DFT results

Calculations on ScSbTe3 [R3m] with HSE06 yield a computed least direct gap of 1.05 eV.